Calculated properties

TiNiSn(110) (F-43m) covered by ThRh₃(110) (Pm-3m) by r²SCAN+rVV10 -> shortest distance across 2.34 Å, interface dipole -0.24 eV
Ga₂AsP(100) (P-4m2) [zincblende (110)]/Si(110) (Fd-3m) by r²SCAN+rVV10 with dielectric-dependent hybrid r²SCAN band edges (remark: not checked against measurements) -> valence offset (film less substrate) -0.14 eV, conduction offset (film less substrate) 0.59 eV